DFT results

polar orthorhombic (Pca21) ZrO2 with Ga on 12.5% of the cation sites and Ta on 12.5% of the cation sites, stress-free, one quasi-random Zr24Ga4Ta4O64 cell
functional: PBEsol
remark: not checked against measurements
calculated bandgap energy (counting any defect levels): 3.50 eV

antiparallel CdBr2/InSe heterobilayer with AbbA BaC stacking (CdBr2 on top), sites lettered from the bottom, anions in capitals, strained to a common lattice
functional: HSE06 on r2SCAN+rVV10 geometries
remark: not checked against measurements
calculated bandgap energy: 2.38 eV

La-doped monoclinic ZrO2 (P21/c) with La on 12.5% of cation sites and charge-compensating vacancies on 3.12% of O sites, clamped to the polar phase's (111) plane at +2% biaxial strain, in its own lowest orientation, one quasi-random Zr28La4O62 cell
functional: HSE06 on r2SCAN+rVV10 geometries
remark: not checked against measurements
calculated bandgap energy (counting any defect levels): 5.13 eV

tetragonal (P42/nmc) HfO2 with Ti on 6.25% of the cation sites, clamped to the polar phase's (111) plane at -2% biaxial strain, in its own lowest orientation, one quasi-random Hf30Ti2O64 cell
functional: PBEsol
remark: not checked against measurements; the tetragonal cell is distorted, and is tetragonal only on average
calculated bandgap energy (counting any defect levels): 3.32 eV